At the DFT-r2SCAN level, KSmTe₂ [R-3m, no. 166] shows a density of states within about 0.2 eV of the Fermi level of 0.656 states/eV per atom, a mean Fermi velocity of 1.532 10⁵ m/s, a spin polarisation near the Fermi level of 88.28 % and a largest spin moment on one atom of 5.404 μB.
At the rVV10 level, 1T-zirconium ditelluride shows a density of states within about 0.2 eV of the Fermi level of 0.318 states/eV per atom and a mean Fermi velocity of 4.190 10⁵ m/s.
According to DFT (LDA), SrIrZn2 [R3m] (-4.5% biaxial strain in the (0001) plane) has a density of states within about 0.2 eV of the Fermi level of 0.413 states/eV per atom and a mean Fermi velocity of 4.043 10⁵ m/s.
At the BEEF-vdW level, TaNb2HfC4 [P3m1] shows a density of states within about 0.2 eV of the Fermi level of 0.496 states/eV per atom.
According to DFT-PBEsol, W2Si3C5 [P3m1] has a density of states within about 0.2 eV of the Fermi level of 0.356 states/eV per atom, a shear modulus (Hill average) of 119.8 GPa, a Young's modulus (Hill average) of 306.6 GPa, an elastic constant C11 of 431.0 GPa, an elastic constant C12 of 136.0 GPa and an elastic constant C13 of 114.5 GPa.
At the DFT-r2SCAN level, CMo₂N₂Ti [P3m1, no. 156] (remark: doubtful: the cells may be in different spin or electronic states, so their differences needn't come from the stated change) shows a density of states within about 0.2 eV of the Fermi level of 0.240 states/eV per atom.
At the DFT-HSE06 level, Ga₂Zr [P6/mmm, no. 191] shows a density of states within about 0.2 eV of the Fermi level of 0.137 states/eV per atom.
According to DFT-HSE06, Sb3AlN3P [P3m1] (on the lattice of In3AlN3P) has a density of states within about 0.2 eV of the Fermi level of 0.259 states/eV per atom.